Compound	Space group	Functional	Remark	net magnetic moment μ [μB/atom]
Gd4Ga2O9	P21/c	HSE06	the magnetic order is undecided	0.0
Ho₂GaSe	Cmcm	r2SCAN	4f moments left out	0.0